HSE run on monoclinic Sr3W2O9 (C2/c) finished: atomic volume = 13.0 A^3/atom
HSE run on monoclinic ZrVO4 (P2/c) finished: largest atomic magnetic moment = 0.76 Bohr magnetons, saturation magnetisation μ_0M_s = 0.00 T, lowest energy among non-FM spin configurations, referenced to FM = -2 meV per magnetic atom
a learned potential run on monoclinic ScHf5N4 (C2/m), pair: Hf Sc finished: minimum MLIP antisite pair formation energy (cells relaxed with the MLIP, not with DFT) = 0.13 eV, MLIP energy of the most stable alternative ordering relative to the crystal (smallest cells, or any cell if clearly below the crystal, relaxed with the MLIP but not DFT) = 16 meV per atom
r2SCANh run on triclinic Ti7Nb(CO3)16 (P-1) finished: density = 2.73 g cm⁻³, formation energy ΔEcp relative to the most competing phases = 51 meV per atom
HSEsol run on cubic Hg27TeS26 (F-43m) finished: magnetic moment per atom = 0.00 Bohr magnetons per atom
r2SCAN, against HSE06's band edges run on monoclinic lithium triniobate (LiNb3O8) (P21/c), Ru-for-Nb substitution (RuNb) finished: donor ionization energy ΔED from the conduction band edge = 3.07 eV, acceptor transition level relative to the valence band maximum = 2.81 eV, deepest defect level measured from the nearest band edge = 1.82 eV, defect-related photoluminescence (PL) peak energy = 2.19 eV, classical barrier for nonradiative carrier capture = 1.94 eV
HSE run on cubic BaSrInSbO6 (F-43m) finished: calculated smallest valence-to-conduction band separation at the same k-point = 2.89 eV
r²SCAN run on Os2Al3 (I4/mmm) finished: E_f = -0.56 eV/atom